| formula | space group | case | experiment | functional | remark | result |
|---|---|---|---|---|---|---|
| gaseous SbMe(NHtBu) | - | name: (tert-butylamido)(methyl)antimony | - | ωB97M-V//ωB97X-D3(BJ) | not checked against measurements | first adiabatic ionization energy 6.38 eV |
| NH-terminated TiN(111) (1 ML of NH on the sites of the next N layer) | - | Ti atom (in Cl2Ti; bonded to 2 Cl, and to 3 N of the surface) of the adsorbed product of the step N-TiCl3* + H → N-TiCl2* + HCl (earlier: TiCl4 binds at N-H and loses Cl as HCl), at a coverage of 1.08/nm² | - | r2SCAN ΔSCF on r2SCAN+rVV10 geometries | its lab check passed, but had no case like this; an idealized termination; its calibration, in a metal, may not carry over; the product may have lower forms; less sure for a transition metal in a compound | EB(Ti 2p3/2) (EF = 0, calibrated to one experimental line) 455.41 eV |
| 4H-SiC | P63mc, No. 186 | S-C pair (S(C)–C(i)), hexagonal C site, spin moment 0 μB in charge state +2 and 1 μB in charge state +1 | - | HISS | it has rearranged away from the named sites; the pair isn't bound at some charges; such values missed their lab check | lattice relaxation energy in charge state +2, starting from the relaxed structure of charge state +1 1.04 eV; mean number of phonons emitted (Huang–Rhys factor) on relaxing in charge state +2 from the charge +1 geometry 22; effective harmonic phonon energy of the q = +2 potential energy curve in the +2/+1 configuration coordinate diagram 45 meV; lattice relaxation energy in charge state +1, starting from the relaxed structure of charge state +2 0.59 eV; mean number of phonons emitted (Huang–Rhys factor) on relaxing in charge state +1 from the charge +2 geometry 9.2; effective harmonic phonon energy of the q = +1 potential energy curve in the +2/+1 configuration coordinate diagram 59 meV |
| quartz (SiO2) | P3221, No. 154 | Ge-Cu pair (Ge(Si)–Cu(i)), charge +2, spin 1/2, about C1 symmetry, nucleus: O with 2 Si at 1.65 to 1.67 Å and 1 Cu at 2.24 Å, 2.24 Å from the atom with the most spin | - | hybrid DFT (HSE06) | - | smallest-magnitude principal value of the ¹⁷O hyperfine tensor -13.2 MHz; intermediate-magnitude principal value of the ¹⁷O hyperfine tensor -13.3 MHz; ¹⁷O principal hyperfine coupling constant (largest in magnitude) -33.2 MHz; core correction A1c to the ¹⁷O Fermi-contact hyperfine coupling 4.75 MHz |
| pristine GaN(10-10) | - | etch step CCl4(g) → CCl3 (on 2 Ga) + Cl (on 1 Ga), where the CCl3 is held only through its Cl, with no bond from its C to the surface (CCl4 breaking its C-Cl bond), A_cell = 0.99 nm² | - | r2SCAN+rVV10 | a structure isn't fully relaxed; charges from the smooth valence density | QTAIM charge of the reacting Ga atom in the transition state 1.61 e; QTAIM charge of the reacting N atom in the transition state -1.50 e; QTAIM charge of the reacting C atom in the transition state 0.40 e; QTAIM charge of the reacting Cl atom in the transition state -0.55 e |
| InP | - | Rh atom occupying an In lattice site (Rh(In)), spin magnetic moments of 2 and 3 μB in charge states 0 and -1, respectively | InP (F-43m): defect level above the valence band 0.73 eV (for Rh, single acceptor, substitutional on cation site, hole trap, approximate, deep level transient spectroscopy) | DD-r2SCAN | the spin is unsure | acceptor level (0/−1) above Ev 0.83 eV; acceptor level (0/−1) below Ec 0.65 eV |
| layered hexagonal (held flat) AlN with Mg on 8.33% of the cation sites and Si on 8.33% of the cation sites | - | clamped to the wurtzite phase's (0001) plane at -1% biaxial strain, one quasi-random Al40Mg4Si4N48 cell | - | DFT-PBEsol | not checked against measurements | lattice parameter a 3.087 Å; c-axis lattice constant 4.468 Å |
| In2O3 with an amorphous structure | - | O atom (bonded to 3 In; 3.49 Å from the defect) at interstitial H (charge -1; as H on metal; nearest metals In at 1.9 Å, In at 2.8 Å, In at 2.8 Å, In at 3.1 Å and In at 3.5 Å) | - | DFT (r2SCAN) | such values missed their lab check; a learned potential made the glass; usually not the lowest form at this charge | ¹⁷O C_Q 5.47 MHz; electric-field-gradient (EFG) asymmetry η 0.30 |
| the gas-phase protolysis ZrCl4 + (CH3)3CNH2 → Zr((CH3)3CNH)Cl3 + HCl | - | - | - | r2SCAN-D4//ωB97X-D3(BJ) | the same calculation in ωB97M-V missed its lab check on activation energies; the saddle lies below the separated products | activation enthalpy at 298 K relative to the separated reactants on the singlet surface 56.6 kJ mol⁻¹ |
| amorphous In-Zn-O with In:Zn = 2:1 | - | O atom (of those within 4 Å) whose 1s level changes most at an O vacancy (charge 0) | - | DFT (r2SCAN) | such values missed their lab check; a learned potential made the glass; some sites may ionize in a larger cell; some sites aren't minima in HSE06; some sites include a lasting rearrangement of the glass | average of abs(C_Q) for oxygen-17 over the 5 sites where it is bound to 4 In 2.57 MHz |
| bare AlN(10-10) | - | N atom (bonded to H and 2 Si, and to Al of the surface; donating an H bond to N) of intact adsorbed SiMe3(NHSiMe3), coverage 0.59 per nm² | - | r2SCAN+rVV10 | at best metastable, as a reacted form is lower | interatomic distance between bonded N and H atoms 1.05 Å; smallest bond length d(N–Si) 1.81 Å; length of the longest nitrogen–silicon bond 1.82 Å; adsorbate–surface N–Al bond length 2.09 Å; hydrogen-bond distance from the donated H to the N acceptor 2.01 Å; Δz above the uppermost heavy atom of the adsorbate-free surface 2.0 Å |
| NH3-assisted Si(NH2)F2-NHSiH3 + H2O reaction (aqueous Si–N cleavage, silicon nitride cluster model) | - | plus 3 explicit H2O, etchant conc. 1 M, proceeding associatively on a path other than the lowest found | - | ωB97M-V/SMD//B3LYP-D4 | this method missed its lab check; ωB97M-V's Si-N barriers are far below those from measured etch rates | largest free energy barrier at 25 °C measured from the reactants or any preceding minimum 46.7 kJ mol⁻¹ |
| pristine Mo(110) | - | band of the skeletal bend at CH bonded to two C and two Mo (mixed with the Mo-C stretch of CH bonded to two C and Mo; the lower in wavenumber of 2 such; 2 modes per cell) at the reacting site after the step aniline → NHPh* + H* (aniline dissociates at a bond to H), 1.1 nm² per periodic cell | - | r2SCAN+rVV10 | the product may have lower forms | relative contribution of the named vibration to the band 35 % |
| SiCl2CH3(ads) → CH3(ads) + SiCl2(ads) on HfSi(210) (Si termination, cell axes b < c < a) | - | - | - | RPBE//rev-vdW-DF2 | - | Ea from the adsorbed reactant 1.33 eV |
| bare GaP(110) | - | etch step *GaBr + HBr(g) → *GaBr-Br + H (on 1 P), where Br is shared with Ga (HBr splitting its H-Br bond; once the site has reacted with 1 HBr), 1.25 nm² cell | - | ωB97M-V//r2SCAN+rVV10 | not checked against measurements; a barrierless path may exist; a higher saddle may lie on the way; the saddle covers only a later part of the step | Ea from the initial state of the path 1.03 eV; ETS relative to the separated reactants -0.74 eV |
| monoclinic ZrO2 | - | Ti-O pair (Ti(Zr)–O(i)), charge +1, C1 symmetry, local vibrational mode: the only one, mainly a stretch of O-O | - | DFT (r2SCAN) | - | fraction of the mode's kinetic energy on one O atom 1.38 Å from the defect O atom 0.52; fraction of the mode's kinetic energy localized on the defect's O atom 0.47 |